{"formula": "orthorhombic Ni₃Ta", "case": "r2SCAN-relaxed structure, a < c < b", "xc": "r2SCAN + SOC + Boltzmann transport with a constant mean free path", "remark": "the same calculation in r2SCAN missed its lab check; so anisotropic that a polycrystal's value can lie far from the mean", "ordinary weak-field Hall coefficient at 295 K (negative if electron-like) (field along a) [×10⁻¹⁰ m³/C]": 3.19, "ordinary weak-field Hall coefficient at 295 K (negative if electron-like) (field along b) [×10⁻¹⁰ m³/C]": -0.333, "ordinary weak-field Hall coefficient at 295 K (negative if electron-like) (field along c) [×10⁻¹⁰ m³/C]": 0.118, "ordinary weak-field Hall coefficient at 295 K (negative if electron-like) (averaged over directions) [×10⁻¹⁰ m³/C]": 0.992}
{"formula": "molybdenum disilicide", "sg": "I4/mmm", "case": "free-standing 0.78 nm thick (001) film, 6 atomic layers thick, terminated on each side by Si 1.29 Å above the next Mo plane before relaxation, ordered top-side H adsorption at 9.7×10¹⁴ atoms/cm²", "xc": "RPBE on rescaled r2SCAN geometries", "remark": "this method missed its lab check on elements' work functions", "work function (mean of the top and bottom faces) [eV]": 4.52}
{"formula": "C₂H₅* → CH₃* + CH₂* on Si-terminated RhSi(011) (MnP-type, b < a < c)", "xc": "rev-vdW-DF2", "C-C distance in the transition state (breaking bond) [Å]": 2.11, "magnitude of the transition state's imaginary frequency (rigid slab) [cm-1]": 422, "net Bader charge on the adsorbate in the transition state [e]": -0.54, "zero-point correction to the forward barrier [eV]": -0.10}
{"formula": "SiHMe3 adsorbed on fluorinated β-Ga2O3(010), with 2.9 terminal F and 8.7 bridging F per nm²", "case": "adsorbed without dissociation, 0.73/nm²", "xc": "RPBE-D3//r2SCAN+rVV10", "remark": "not checked against measurements; the surface is metastable, as it has a lower form; at best metastable, as a reacted form is lower in r2SCAN+rVV10", "adsorption energy (negative if bound) [eV]": -0.95}
{"formula": "the gas-phase reaction BH2(OiPr) → BH(OiPr) + H", "xc": "a collision-limit estimate on CCSD(T)//PBE0-D3(BJ)", "remark": "not checked against measurements", "log10 of an upper bound on the high-pressure rate constant in s⁻¹ (200 °C)": -31.1, "log10 of an upper bound on the high-pressure rate constant in s⁻¹ (300 °C)": -22.7, "log10 of an upper bound on the high-pressure rate constant in s⁻¹ (400 °C)": -16.8}
{"formula": "a-InGaZnO₄ (low density, 4.75 g/cc)", "case": "O atom (neighbours Zn at 1.89 Å (which has 3 O), Ga at 1.92 Å (4 O), Ga at 2.13 Å (5 O), In at 2.22 Å (5 O); 1.81 Å from the defect) at an O vacancy (charge +2; the missing O was bonded to 1 In, 1 Ga and 2 Zn; nearest metals Zn at 2.0 Å, Ga at 2.1 Å, Zn at 2.1 Å, In at 2.9 Å and Zn at 3.1 Å), broadening width 1 eV, energies corrected to reproduce the experimental peak in ZnO", "xc": "LAK with a full core hole on r2SCAN geometries", "remark": "such values missed their lab check; a learned potential made the glass", "onset of the O K-edge absorption (where the cross-section reaches 0.25 Mb) [eV]": 532.25, "centroid of the O K-edge absorption (over 528 to 548 eV) [eV]": 538.80, "peak energy of the O K-edge absorption (1st of 5 peaks) [eV]": 533.5, "peak energy of the O K-edge absorption (2nd of 5 peaks) [eV]": 536.5, "peak energy of the O K-edge absorption (3rd of 5 peaks) [eV]": 538.4, "peak energy of the O K-edge absorption (4th of 5 peaks) [eV]": 541.2}
{"formula": "CHCHCHCC(a) → CHCHCH(a) + C2(a), NiSi(111), Ni/Si termination", "xc": "harmonic transition-state theory on optB88-vdW//rev-vdW-DF2", "remark": "the same calculation in rev-vdW-DF2 missed its lab check on barriers", "log10 of the forward rate constant in s⁻¹ (200 °C)": -3.2, "log10 of the forward rate constant in s⁻¹ (300 °C)": -0.4, "log10 of the forward rate constant in s⁻¹ (400 °C)": 1.6, "log10 of the backward rate constant in s⁻¹ (300 °C, per site at unit coverages)": -0.7}
{"formula": "In₂O₃ in the amorphous state", "case": "O atom (bonded to 4 In; 3.28 Å from the defect) at an O vacancy holding one H (charge +1; as H on metal; the missing O was bonded to 3 In; nearest metals In at 2.3 Å, In at 2.7 Å, In at 2.8 Å, In at 2.8 Å and In at 3.6 Å)", "xc": "r²SCAN", "remark": "such values missed their lab check; a learned potential made the glass", "quadrupole coupling C_Q of ¹⁷O [MHz]": -2.19, "field-gradient asymmetry η": 0.31}
{"formula": "isolated AlN(10-10) slab of 2 cation planes built from the P6_3mc wurtzite phase", "case": "clean slab", "xc": "r2SCAN+rVV10", "remark": "not checked against measurements; it may have no barrier to the lower form; only metastable; the k-mesh can miss a band edge", "electron affinity (from the bulk band edge, mean of both faces) [eV]": 1.30}
{"formula": "BOC(CH₃)(CHC(CH₃)(O)) adsorbate on Ir(211)", "xc": "r2SCAN+rVV10//rev-vdW-DF2", "remark": "the same calculation in rev-vdW-DF2 missed its lab check", "formation energy (against BH3(g), H2O(g), CH4(g) and H2(g)) [eV]": 0.97}
{"formula": "SiO₂/Si₀.₇₅Ge₀.₂₅(001) system with the in-plane lattice parameter fixed to that of Si", "case": "Si atom (bonded to 3 Si at 2.27 to 2.38 Å and 1 Ge at 2.62 Å; 1.1 Å from the defect's centre; 2.5 Å into the Si0.75Ge0.25 from the interface) at a regular Si-Si bond (charge 0; 1.4 Å into the Si0.75Ge0.25 from the interface) in a stack", "xc": "PBEsol ΔSCF on HSE06 geometries", "remark": "atoms' shifts narrowly missed their lab check; one small model of the interface; the alloy is an ordered stand-in; atoms move off their sites; the frozen core made Si's shifts 12% too large in test molecules", "core-level Si 2p binding-energy shift (relative to the same atom without the defect) [eV]": -0.81, "initial-state part of the Si 2p shift (relative to the same atom without the defect) [eV]": -0.43, "final-state (screening) part of the Si 2p shift (relative to the same atom without the defect) [eV]": -0.38}
{"formula": "gas-phase release of a singly charged bromine cation from AlOBr⁺ to form AlO", "xc": "ωB97M-V//ωB97X-D3(BJ)", "remark": "not checked against measurements", "dissociation energy at 0 K [eV]": 5.64}